[r2SCAN] tetragonal BCoRu2Zr [P4/mmm]: absorptive part of the interband relative permittivity at 0.5 eV = 30, absorptive part of the interband relative permittivity at 0.75 eV = 27, absorptive part of the interband relative permittivity at 1 eV = 19, absorptive part of the interband relative permittivity at 1.25 eV = 17, absorptive part of the interband relative permittivity at 1.5 eV = 17, absorptive part of the interband relative permittivity at 2 eV = 19
[r2SCAN] tetragonal Ir3MgNb2 [P4/mmm]: calculated electronic band gap E_g with SOC included = 0.00 eV
[r2SCAN+rVV10] monoclinic Bi8CoPt3 [P2/m]: spectral reflectance R(λ) at 450 nm = 63 %, spectral reflectance R(λ) at 550 nm = 61 %, spectral reflectance R(λ) at 633 nm = 60 %, spectral reflectance R(λ) at 650 nm = 60 %
[r2SCAN] rhombohedral AlIn3 [R-3m]: Fermi-level DOS projected onto In 5s orbitals (per eV per In atom) = 0.14, Fermi-level DOS projected onto In 5p orbitals (per eV per In atom) = 0.29, Fermi-level DOS projected onto Al 3p orbitals (per eV per Al atom) = 0.30
[r2SCAN] orthorhombic B4LiNaO7 [Fdd2]: 11 component of the elastic stiffness tensor in Voigt notation = 139 GPa, 12 component of the elastic stiffness tensor in Voigt notation = 32.5 GPa, 13 component of the elastic stiffness tensor in Voigt notation = 37.2 GPa, 22 component of the elastic stiffness tensor in Voigt notation = 144 GPa, 23 component of the elastic stiffness tensor in Voigt notation = 61.4 GPa, 33 component of the elastic stiffness tensor in Voigt notation = 76.7 GPa
[r2SCAN+rVV10] monoclinic Cl3La6OsPt2 [C2/m]: spectral reflectance R(λ) at 450 nm = 34 %, spectral reflectance R(λ) at 550 nm = 22 %, spectral reflectance R(λ) at 633 nm = 27 %, spectral reflectance R(λ) at 650 nm = 30 %
[r2SCAN+rVV10] monoclinic Br4GaK2Na [P2/m]: E_hull = 79 meV/atom, atomization energy per atom = 3.03 eV per atom, density ρ = 3.24 g/cm³
[r2SCAN+rVV10] monoclinic BaSb2 [P21/m]: solar absorptance of an opaque sample = 58 %, VLT (10 nm film) = 31 %, spectral extent of optical hyperbolicity = 0.00 eV, average interband ε₂ between 800 and 2500 nm = 9.7
[r2SCAN] trigonal CdCrO6Pu [P-31c]: μ_Cr = 2.11 Bohr magnetons, μ_Pu = 1.68 Bohr magnetons, μ_O = -0.09 Bohr magnetons
[r2SCAN] tetragonal Ge2HfMn2 [I4/mmm]: 4p orbital population per Ge atom (occupied states) = 3.1, normalized first moment of the occupied Ge 4p projected density of states about E_F = -4.04 eV
[r2SCAN] monoclinic Ca2Ga3Ir2Sn [Cm]: Fermi-level DOS including spin-orbit effects = 0.45 per eV per atom
[r2SCAN] tetragonal Co4HfSn6 [I-42m]: magnetic moment per atom = 0.07 Bohr magnetons per atom
[r2SCAN+rVV10] triclinic C12H14CuF3O2 [P-1]: volume = 9.4 Å³ per atom
[r2SCAN] BiMg2O2(AsO4) [Cmcm]: electron density-of-states effective mass = 2.2 mₑ, conduction band effective density of states N_c at 300 K = 8.4e+19 cm^-3, energy difference between the first and second conduction bands = 0.93 eV, hole effective mass = 3.4 mₑ, m_h* (DOS) = 7.0 mₑ, VB effective density of states at 300 K = 4.6e+20 cm^-3
[r2SCAN] rhombohedral Ba2In2Mg15 [R-3m]: unscreened Drude ħω_p = 2.98 eV, unscreened plasma energy (minimum over polarisation directions) = 2.77 eV, lowest bulk plasmon energy = 10.17 eV, plasmonic quality factor −ε_1/ε_2 at 633 nm = 1.1, solar absorptance of an opaque sample = 25 %, VLT (10 nm film) = 20 %
[r2SCAN] InGeO3 [P-31m]: ⟨q_Bader⟩(In) = 2.00 e, ⟨q_Bader⟩(Ge) = 1.87 e, ⟨q_Bader⟩(O) = -1.29 e